Computed values

reaction Ti(C6H6)2* → Ti(cyclo[CCHCHCHCHCH])(C6H6)* + H* on Si-terminated C54-TiSi2(111) precovered with 15.4 Si per nm², supercell area of 1.82 nm²; optB88-vdW//rev-vdW-DF2 (remark: this method puts whole depositions too far uphill; the surface itself rearranges; the layer rearranges into a lower form than its reference; the layer is metastable); ΔE_rxn (species adsorbed separately) -1.56 eV
Si₄₀C₄₄H₆₀ model of a-SiC:H at 42 at% H, reaction Si-C + HF → Si-F + H-C of one molecule with one Si-C bond, arithmetic mean across 3 typical bonds; r2SCAN+rVV10 (remark: this method missed its lab check on reaction energies; the glass is a bond-switching model); reaction energy relative to the gas-phase molecule and the pristine glass (negative = exothermic) -0.30 eV